DFT results

We ran r²SCAN+rVV10 on Ga single atom + V_Se(top) + V_Se(bottom), nearest pair, in free-standing 1T-HfSe2 monolayer (adatom binding site, substrate supercell of 46 atoms) (remark: the spin state depends on the k-mesh) and found that its top filled electronic level, measured from the vacuum level on the side where the atom sits is -4.94 eV and its E_LUMO vs. vacuum level on the side with the atom is -4.79 eV.
We ran HSE06+rVV10 on r²SCAN+rVV10 geometries on free-standing defect-free h-BN monolayer with one Ta adatom, at 6% biaxial tensile strain (adatom binding site, substrate supercell of 72 atoms) and found that its top filled electronic level, measured from the vacuum level on the side where the atom sits is -4.45 eV and its E_LUMO vs. vacuum level on the side with the atom is -2.53 eV.
When one Pt atom on free-standing monolayer 1H-MoS2 with two S vacancies, one in each face and as close as they can be, at 4% biaxial tension (where it lands, in a periodic sheet of 79 atoms) is calculated with HSE06+rVV10 on r²SCAN+rVV10 geometries, the top filled electronic level, measured from the vacuum level on the side where the atom sits is -6.05 eV and the E_LUMO vs. vacuum level on the side with the atom is -5.05 eV.